DFT results

compound & case & method & remark & Al 2p XPS chemical shift relative to the defect-free host [eV] \\
\hline
corundum (Al2O3) & (O_i–Si_Al) defect complex, charge -3, atom: Al with 6 O at 1.92 to 2.26 Å and 1 Si at 2.40 Å, 2.4 Å from the defect & HSE06 ΔSCF on r2SCAN geometries & such values missed their lab check, which had only other elements & -1.28 \\